formula	space group	functional	theoretical bandgap energy [eV]
Al2Co	No. 63	DFT-HSE06	0.00
ThSrBr6	No. 12	optB86b-vdW	3.84